Within r2SCAN, VCo$_{3}$Be$_{2}$ (#65) is found to have a density ρ of 7.03 g cm⁻³, a ΔE vs. competing phases of 64 meV per atom, an E$_{coh}$ of 4.60 eV/atom and an electronic density of states at the Fermi level N(E$_{F}$) of 0.08 per eV per atom.
Within r2SCAN, Pt$_{3}$Sb (#139) is found to have a density ρ of 17.46 g cm⁻³, a ΔE vs. competing phases of 78 meV per atom, an E$_{coh}$ of 5.06 eV/atom and an electronic density of states at the Fermi level N(E$_{F}$) of 0.14 per eV per atom.
Within r2SCAN+rVV10, hafnium oxynitrate (#4) is found to have a density ρ of 3.89 g cm⁻³, a ΔE vs. competing phases of 36 meV per atom and an E$_{coh}$ of 4.92 eV/atom.
Within r2SCAN, Mn$_{23}$Si$_{6}$ (#225) is found to have a density ρ of 6.15 g cm⁻³, a ΔE vs. competing phases of 208 meV per atom, an E$_{coh}$ of 3.55 eV/atom and an electronic density of states at the Fermi level N(E$_{F}$) of 0.46 per eV per atom.
Within r2SCAN, ThCuAsSe (P-3m1) is found to have a density ρ of 7.41 g cm⁻³, a ΔE vs. competing phases of 58 meV per atom and an E$_{coh}$ of 4.99 eV/atom.
Within r2SCAN+rVV10, LaSbTe$_{3}$ (#160) is found to have a density ρ of 5.97 g cm⁻³, a ΔE vs. competing phases of 130 meV per atom and an E$_{coh}$ of 3.81 eV/atom.
Within r2SCAN+rVV10, Ru2IrO7 (P21/c) is found to have a density ρ of 7.93 g cm⁻³, a ΔE vs. competing phases of 49 meV per atom, an E$_{coh}$ of 5.10 eV/atom and an electronic density of states at the Fermi level N(E$_{F}$) of 0.34 per eV per atom.
Within r2SCAN, GaAlO$_{3}$ (#155) is found to have a density ρ of 5.30 g cm⁻³, a ΔE vs. competing phases of 20 meV per atom and an E$_{coh}$ of 5.67 eV/atom.
Within r2SCAN, Ag$_{3}$InGeO$_{5}$ (#2) is found to have a density ρ of 7.33 g cm⁻³, a ΔE vs. competing phases of 41 meV per atom and an E$_{coh}$ of 3.96 eV/atom.
GdV (#14) was studied in r2SCAN, where its density ρ equals 7.19 g cm⁻³, its ΔE vs. competing phases equals 61 meV per atom, its E$_{coh}$ equals 4.29 eV/atom and its electronic density of states at the Fermi level N(E$_{F}$) equals 0.96 per eV per atom.
Within r2SCAN, Hf$_{4}$Mo$_{4}$N$_{3}$ (#123) is found to have a density ρ of 12.26 g cm⁻³, an E$_{coh}$ of 6.76 eV/atom and an electronic density of states at the Fermi level N(E$_{F}$) of 0.359 per eV per atom.
Within r2SCAN+U+rVV10, Ni$_{2}$ZrRuCl$_{12}$ (#13) is found to have a density ρ of 3.27 g cm⁻³ and a ΔE vs. competing phases of 6 meV per atom.
CaB2C2 (P4/mbm) was studied in r2SCAN+rVV10, where its density ρ equals 2.69 g cm⁻³, its ΔE vs. competing phases equals 23 meV per atom, its E$_{coh}$ equals 6.47 eV/atom and its electronic density of states at the Fermi level N(E$_{F}$) equals 0.11 per eV per atom.
Ti$_{2}$MnIr (#6) was studied in r2SCAN, where its density ρ equals 9.34 g cm⁻³, its ΔE vs. competing phases equals 219 meV per atom, its E$_{coh}$ equals 5.39 eV/atom and its electronic density of states at the Fermi level N(E$_{F}$) equals 0.96 per eV per atom.
Within r2SCAN+U+rVV10, Rb$_{7}$Mn$_{2}$I$_{11}$ (#146) is found to have a density ρ of 3.78 g cm⁻³ and a ΔE vs. competing phases of 33 meV per atom.
Within r2SCAN+rVV10, HfSnMoTe6 (P1) is found to have a density ρ of 7.07 g cm⁻³, a ΔE vs. competing phases of 53 meV per atom, an E$_{coh}$ of 3.91 eV/atom and an electronic density of states at the Fermi level N(E$_{F}$) of 0.21 per eV per atom.
Within r2SCAN+rVV10, BiSbSe$_{4}$ (#142) is found to have a density ρ of 5.99 g cm⁻³, a ΔE vs. competing phases of 179 meV per atom and an E$_{coh}$ of 2.82 eV/atom.
Within r2SCAN+rVV10, Al$_{3}$BiO$_{6}$ (Cmc2$_{1}$) is found to have a density ρ of 5.48 g cm⁻³ and a ΔE vs. competing phases of 30 meV per atom.
CaCo$_{4}$O$_{8}$ (#216) (NM calculation) was studied in r2SCAN, where its density ρ equals 4.85 g cm⁻³, its E$_{coh}$ equals 4.78 eV/atom and its electronic density of states at the Fermi level N(E$_{F}$) equals 1.544 per eV per atom.
Within r2SCAN, CdZn$_{4}$O$_{5}$ (#29) is found to have a density ρ of 6.00 g cm⁻³, a ΔE vs. competing phases of 19 meV per atom and an E$_{coh}$ of 3.66 eV/atom.
RuIrO3 (P21/m) was studied in r2SCAN, where its density ρ equals 9.46 g cm⁻³, its ΔE vs. competing phases equals 349 meV per atom, its E$_{coh}$ equals 5.05 eV/atom and its electronic density of states at the Fermi level N(E$_{F}$) equals 0.36 per eV per atom.
BaMn$_{2}$N$_{2}$ (#139) was studied in r2SCAN, where its density ρ equals 6.28 g cm⁻³, its ΔE vs. competing phases equals 12 meV per atom and its E$_{coh}$ equals 4.28 eV/atom.
Within r2SCAN, Ba$_{3}$SrO$_{3}$ (#194) is found to have a density ρ of 5.40 g cm⁻³, a ΔE vs. competing phases of 177 meV per atom and an E$_{coh}$ of 4.61 eV/atom.
TaMn2Fe6 (Imm2) was studied in r2SCAN, where its density ρ equals 8.91 g cm⁻³, its E$_{coh}$ equals 4.73 eV/atom and its electronic density of states at the Fermi level N(E$_{F}$) equals 0.59 per eV per atom.